Computed values

Crystal	Space group	Theory	Weiss constant θ without 4f-electron moments [K]
TmTcF7	P21	DFT (r2SCAN)	-10
SmCrTeO6	P-31c	r2SCAN+U	-29